Within optB88-vdW, a (111) film of SrTl3 (about 8 Å thick) (remark: doubtful: the k-mesh, or the interpolation on it, may be too coarse) is found to have a N(E) within ~0.2 eV of EF of 0.802 states/eV per atom.
Within HISS, TaCrC₂ (110) [P4/mmm, tetragonal] (6.5 Å thick film) is found to have a N(E) within ~0.2 eV of EF of 0.175 states/eV per atom, a spin polarisation of the electronic states near the Fermi level of 47.17 % and a largest local spin magnetic moment μ_spin of 2.612 Bohr magnetons.
Ga₂CuPd₃ (110) [P4/mmm, tetragonal] (8.8 Å thick film) was studied in r2SCAN, where its N(E) within ~0.2 eV of EF equals 0.372 states/eV per atom.
Within r²SCAN+SOC, the (100) surface of MgTiIrPt [I-4m2] (4.1 Å film) is found to have a N(E) within ~0.2 eV of EF of 0.646 states/eV per atom.
Sc₄NS (010) [C2/m, monoclinic] (5.0 Å thick film) was studied in LDA, where its N(E) within ~0.2 eV of EF equals 1.283 states/eV per atom.
Within r2SCAN, Sn₄S₅ (001) [I4/m, tetragonal] (8.3 Å thick film) is found to have a N(E) within ~0.2 eV of EF of 0.450 states/eV per atom.
Sn₂GaIn₆ [C2/m, monoclinic] was studied in BEEF-vdW (remark: doubtful), where its N(E) within ~0.2 eV of EF equals 0.414 states/eV per atom.
Ir₃Hf₂Mg (110) [P4/mmm, tetragonal] (4.4 Å thick film) was studied in r2SCAN, where its N(E) within ~0.2 eV of EF equals 0.551 states/eV per atom.
Zn₆Y₂Ge₃ (10-10) [P-62m, hexagonal] (19.4 Å thick film) was studied in r2SCAN, where its N(E) within ~0.2 eV of EF equals 0.276 states/eV per atom.
Ag₄Au (110) [I4/m, tetragonal] (9.1 Å thick film) was studied in WC, where its N(E) within ~0.2 eV of EF equals 0.314 states/eV per atom.
Within LDA, a two-dimensional crystal of AsP [R-3m, rhombohedral] (3-layer slab) is found to have a N(E) within ~0.2 eV of EF of 0.134 states/eV per atom.
CuRh₄ [I4/m, tetragonal] was studied in HISS, where its N(E) within ~0.2 eV of EF equals 0.771 states/eV per atom.
The (100) surface of LaAuAl [Imm2] (6.9 Å film) was studied in HSE06, where its N(E) within ~0.2 eV of EF equals 0.595 states/eV per atom.
A (100) surface slab of AlAg (slab thickness ca. 9 Å, Miller indices {110} in the underlying cubic lattice, Ga substitution at the outermost Al positions) was studied in HSE06 (remark: doubtful), where its N(E) within ~0.2 eV of EF equals 0.345 states/eV per atom.
A (010) surface slab of CuAl (thickness ≈ 8 Å, indices referred to the ordered cell, In substituted for the outermost Al) was studied in PBEsol, where its N(E) within ~0.2 eV of EF equals 0.422 states/eV per atom.
Within PBEsol, a (10-10) film of BaSr2Au6 (about 7 Å thick ({11-20} on the underlying hexagonal axes)) is found to have a N(E) within ~0.2 eV of EF of 0.266 states/eV per atom.
Within vdW-DF, a (001) film of CoNi (about 8 Å thick ({10-11} on the underlying hexagonal axes), with Ir for the outermost Co) is found to have a N(E) within ~0.2 eV of EF of 1.205 states/eV per atom, a spin polarisation of the electronic states near the Fermi level of -48.86 % and a largest local spin magnetic moment μ_spin of 1.735 Bohr magnetons.
Within r²SCAN+SOC, In₅Sr (11-20) [P6/mmm, hexagonal] (10.3 Å thick film) (remark: doubtful) is found to have a N(E) within ~0.2 eV of EF of 0.467 states/eV per atom.
A (001) surface slab of CoTh (around 8 angstroms thick, outermost cobalt swapped out for iridium) was studied in PBEsol, where its N(E) within ~0.2 eV of EF equals 0.689 states/eV per atom.
Within r²SCAN+SOC, Cu₄Au₃Rh (100) [C2/m, monoclinic] (8.0 Å thick film) (remark: doubtful) is found to have a N(E) within ~0.2 eV of EF of 0.449 states/eV per atom.
Within r²SCAN+rVV10, Cu₄MnSc₅ (110) [P4/mmm, tetragonal] (6.7 Å thick film) is found to have a N(E) within ~0.2 eV of EF of 0.891 states/eV per atom and a largest local spin magnetic moment μ_spin of 3.833 Bohr magnetons.
Within HSE03, Pd₂GeSi [P2₁, monoclinic] is found to have a N(E) within ~0.2 eV of EF of 0.243 states/eV per atom.
Within PBEsol, Sn₄AuCo₂ [R-3m, rhombohedral] is found to have a N(E) within ~0.2 eV of EF of 0.508 states/eV per atom, a Hill-averaged shear modulus GH of 48.82 GPa, an isotropic Young's modulus in the Voigt–Reuss–Hill (VRH) scheme of 128.3 GPa, an elastic constant C11 of 168.4 GPa, an elastic constant C12 of 91.41 GPa and an elastic constant C13 of 79.52 GPa.
Within r2SCAN, the (110) surface of Ti3Fe4Ga [P4/mmm] (10.3 Å film) (remark: doubtful) is found to have a N(E) within ~0.2 eV of EF of 0.707 states/eV per atom, a spin polarisation of the electronic states near the Fermi level of -39.97 % and a largest local spin magnetic moment μ_spin of 2.215 Bohr magnetons.